crystal & symmetry & case & functional & remark & calculated electronic band gap [eV] \\
\hline
Na2MgGeS4 & Pc, #7 & - & r2SCAN+rVV10 & - & 3.13 \\
Ba2MgH6 & P-3m1, #164 & - & GW (G0W0@HSE06) & - & 5.12 \\
La(CN2)Cl & P21/m & - & HSE & - & 4.66 \\
V2FeB4 & Immm, #71 & spin polarization neglected & GGA-PBE & - & 0.00 \\
CsBiF4 & P-3m1, #164 & - & HSE & - & 6.11 \\
LaAlF6 & R-3m, #166 & - & GGA-PBEsol & - & 5.06 \\
TbBS3 & P63/m, #176 & - & HSE & 4f levels left out & 2.78 \\
SrGeP2 & I-4m2, #119 & - & r²SCAN & - & 0.38 \\